First-principles data

Calculations on In7N3P3As (Imm2) with PET-OMAD-S (machine-learned potential) yield an elastic Debye temperature of 293.3 K.

With PBEsol, we obtain for AlGaInScSe6 (R3) an elastic Debye temperature of 196.1 K.

Calculations on Zn2HgCdS4 (Pm) (fixed CdHgZn2Se4 cell) with PBEsol yield an elastic Debye temperature of 250.6 K.

With MACE-MPA-0 (machine-learned potential), we obtain for Mn2Nb5Ta5 (Pmm2) (Pmm2 atomic arrangement with 52% mixed pairs) an elastic Debye temperature of 288.4 K.

Calculations on Ba4AsCl5 (Immm) with PBEsol yield an elastic Debye temperature of 185.9 K.

Calculations on TlKBr2 (R-3m) with N12 yield an elastic Debye temperature of 126.4 K.

Calculations on Zn2Be2STe3 (R3m) with r²SCAN yield an elastic Debye temperature of 304.5 K.

With PBEsol, we obtain for Zn2Pd3NiCa4 (C2) an elastic Debye temperature of 283.6 K.

Calculations on neptunium monosulfide (Pm-3m) with PBEsol+D3(BJ) yield an elastic Debye temperature of 283.5 K.

With r²SCAN+rVV10, we obtain for CdPb3Te4 (R-3m) an elastic Debye temperature of 162.9 K.

Calculations on SnAlAuSe4 (I-4) with HSE06 yield an elastic Debye temperature of 189.6 K.

With PBEsol, we obtain for Hf3PAs (Cmcm) an elastic Debye temperature of 260.6 K.

With PBEsol, we obtain for Ag8ZrHf (C2/m) an elastic Debye temperature of 237.9 K.

Calculations on Ga4In3Sb6As (Cm) with PET-OMat-S (machine-learned potential) yield an elastic Debye temperature of 219.1 K.

Calculations on CuCoSnS4 (Imma) with PBEsol yield an elastic Debye temperature of 397.4 K.

Calculations on GaAl5N5As (P1) with PET-OMAD-S+D3(BJ) (machine-learned potential) yield an elastic Debye temperature of 670.6 K.